Simulation summary

When Si: silicon with 1 Na added and 3 Si removed, in charge state −1, structure 49fe11 is calculated with r2SCAN, the energy from the start is -0.81 eV.